Calculated properties

With r2SCAN meta-GGA, we obtain for Rb3AlO3 in C2/m a net magnetic moment μ of 0.0 μB/atom. With r2SCAN meta-GGA, we obtain for Na2CuAlP2 in P-4m2 a computed E_gap of 1.1 eV.